## Tl2Au2Se3S (Amm2), +2.4% uniaxial strain along [010], other dimensions held
r²SCAN results
nearest-neighbor distance averaged over all atoms: 2.695 Å
minimum distance from S to its nearest neighbors: 2.394 Å
longest S–X distance (X = first-shell neighbor): 2.394 Å

## barium ruthenium aluminum oxide Ba2RuAlO6 (Fm-3m), sheared by +3% between the [110] and [001] axes
HSE results
remark: not the ground state
nearest-neighbor distance averaged over all atoms: 2.123 Å
minimum distance from Ba to its nearest neighbors: 2.752 Å
longest Ba–X distance (X = first-shell neighbor): 2.811 Å

## RbAuS (Cmcm), on the lattice of CsAuS
r²SCAN results
nearest-neighbor distance averaged over all atoms: 2.718 Å
mean Rb-site bond distance (CN = 13): 3.849 Å

## sodium zinc oxide Na2ZnO2 (R-3m), cell parameters taken from Na2NiO2
r²SCAN results
nearest-neighbor distance averaged over all atoms: 2.140 Å
mean Zn-site bond distance (CN = 6): 2.130 Å

## magnesium titanium fluoride MgTiF6 (Fm-3m), cell parameters taken from MgZrF6
r²SCAN results
nearest-neighbor distance averaged over all atoms: 1.923 Å
mean Ti-site bond distance (CN = 6): 1.899 Å

## AuGaTe2 (I-42d), +3.6% uniaxial strain along [110], other dimensions held
GGA-PBEsol results
nearest-neighbor distance averaged over all atoms: 2.686 Å
minimum distance from Ga to its nearest neighbors: 2.674 Å
longest Ga–X distance (X = first-shell neighbor): 2.700 Å

## Cu2ZnPbS2Se2 (Fmm2), cell parameters taken from Cu2ZnGeS2Se2
r²SCAN results
nearest-neighbor distance averaged over all atoms: 2.293 Å
mean Pb-site bond distance (CN = 4): 2.580 Å

## intermetallic VRh2Ni (P4/mmm), cell parameters taken from TiRh2Ni
r²SCAN results
remark: doubtful
nearest-neighbor distance averaged over all atoms: 2.622 Å
mean V-site bond distance (CN = 12): 2.651 Å

## CuBC4N4 (P-43m), +2.4% (111) biaxial strain, out-of-plane dimension fixed
r²SCAN results
nearest-neighbor distance averaged over all atoms: 1.283 Å
minimum distance from B to its nearest neighbors: 1.601 Å
longest B–X distance (X = first-shell neighbor): 1.603 Å

## calcium cobalt platinum oxide CaCoPtO6 (P312), cell parameters taken from CaIrPtO6
r²SCAN results
nearest-neighbor distance averaged over all atoms: 1.950 Å
mean Co-site bond distance (CN = 6): 1.876 Å

## intermetallic BaPtInSn2 (Imm2), +1.6% (001) biaxial strain, out-of-plane dimension fixed
r²SCAN results
nearest-neighbor distance averaged over all atoms: 2.875 Å
minimum distance from In to its nearest neighbors: 2.745 Å
longest In–X distance (X = first-shell neighbor): 2.745 Å

## hafnium tin oxide HfSn3O8 (Pm), cell parameters taken from HfTi3O8
GGA-PBEsol results
nearest-neighbor distance averaged over all atoms: 1.966 Å
mean Sn-site bond distance (CN = 5): 2.013 Å

## SrSiO3 (Pm-3m), +3% uniaxial strain along [110], other dimensions held
r²SCAN results
nearest-neighbor distance averaged over all atoms: 1.994 Å
minimum distance from Sr to its nearest neighbors: 2.590 Å
longest Sr–X distance (X = first-shell neighbor): 2.667 Å

## lanthanum tantalum arsenide LaTaAs2 (R-3m), cell parameters taken from LaHfAs2
r²SCAN results
nearest-neighbor distance averaged over all atoms: 2.805 Å
mean Ta-site bond distance (CN = 6): 2.718 Å

## intermetallic ZrTiW4Mo6 (C2/m), cell parameters taken from ZrTiV4Mo6
r²SCAN results
nearest-neighbor distance averaged over all atoms: 2.649 Å
mean W-site bond distance (CN = 14): 2.878 Å

## Sn2PbGeSe8 (P2/m), sheared by +4.5% between the [100] and [010] axes
rVV10 results
nearest-neighbor distance averaged over all atoms: 2.791 Å
minimum distance from Sn to its nearest neighbors: 2.778 Å
longest Sn–X distance (X = first-shell neighbor): 2.890 Å

## TiNb3 (Fm-3m), on the lattice of TiW3
r²SCAN results
nearest-neighbor distance averaged over all atoms: 2.740 Å
mean Nb-site bond distance (CN = 8): 2.740 Å

## Hg4LaCd (P4/mmm), on the lattice of Mg4LaCd
r²SCAN results
nearest-neighbor distance averaged over all atoms: 3.149 Å
mean Hg-site bond distance (CN = 13): 3.325 Å

## intermetallic LiCu3 (Pmm2), cell parameters taken from PdCu3
r²SCAN results
nearest-neighbor distance averaged over all atoms: 2.545 Å
mean Li-site bond distance (CN = 12): 2.611 Å

## intermetallic Ti2WPt (Fm-3m), cell parameters taken from Ti2WCu
r²SCAN results
nearest-neighbor distance averaged over all atoms: 2.689 Å
mean Pt-site bond distance (CN = 8): 2.689 Å

## Y10CuAu (I4/mmm), on the lattice of La10CuAu
r²SCAN results
nearest-neighbor distance averaged over all atoms: 3.418 Å
mean first-shell distance at the Y site: 3.665 Å

## D022 VNi3 (I4/mmm), +1.12% shear strain between [100] and [001]
r²SCAN results
nearest-neighbor distance averaged over all atoms: 2.467 Å
minimum distance from Ni to its nearest neighbors: 2.467 Å
longest Ni–X distance (X = first-shell neighbor): 2.509 Å

## Pb3Cd2S2Se3 (R3m)
r²SCAN results
remark: doubtful
nearest-neighbor distance averaged over all atoms: 2.892 Å
length of lattice vector c: 51.07 Å

## tin cadmium sulfide Sn5CdS6 (C2/m), cell parameters taken from Pb5CdS6
HSE results
nearest-neighbor distance averaged over all atoms: 2.721 Å
mean Sn-site bond distance (CN = 6): 2.982 Å